PBEsol run on trigonal Te [P3121], (10-11) surface, 14.8 Å film finished: average nearest-neighbor distance = 2.808 angstrom, vertical distance between the film's topmost and bottommost nuclei = 15.31 angstrom, shortest nearest-neighbor distance = 2.645 angstrom
PBE run on Hg4ZnSe5(11-20) slab [R3m, No. 160], 6.5 Å slab finished: average nearest-neighbor distance = 2.587 angstrom, vertical distance between the film's topmost and bottommost nuclei = 4.800 angstrom, shortest nearest-neighbor distance = 2.422 angstrom
PBEsol run on lautite (CuAsS) [Pnma], (010) surface, 5.6 Å film finished: average nearest-neighbor distance = 2.198 angstrom, vertical distance between the film's topmost and bottommost nuclei = 4.061 angstrom, shortest nearest-neighbor distance = 2.149 angstrom
PBE run on L11 NiCu(11-20) slab, 7.5 Å slab finished: average nearest-neighbor distance = 2.432 angstrom, vertical distance between the film's topmost and bottommost nuclei = 6.247 angstrom, shortest nearest-neighbor distance = 2.369 angstrom
PBE run on In5P4As(11-20) slab [R3m, No. 160], 6.4 Å slab finished: average nearest-neighbor distance = 2.571 angstrom, vertical distance between the film's topmost and bottommost nuclei = 4.925 angstrom, shortest nearest-neighbor distance = 2.540 angstrom
PBEsol run on shcherbinaite (V2O5), (010) face, 17.5 Å slab finished: average nearest-neighbor distance = 1.692 angstrom, vertical distance between the film's topmost and bottommost nuclei = 15.89 angstrom, shortest nearest-neighbor distance = 1.583 angstrom
PBEsol run on TiSi(100) slab [Cmmm, No. 65], 10.8 Å slab finished: average nearest-neighbor distance = 2.609 angstrom, vertical distance between the film's topmost and bottommost nuclei = 9.090 angstrom, shortest nearest-neighbor distance = 2.585 angstrom
PBE run on PdPtF6(11-20) slab [R-3, No. 148], 7.9 Å slab finished: average nearest-neighbor distance = 1.961 angstrom, vertical distance between the film's topmost and bottommost nuclei = 7.693 angstrom, shortest nearest-neighbor distance = 1.870 angstrom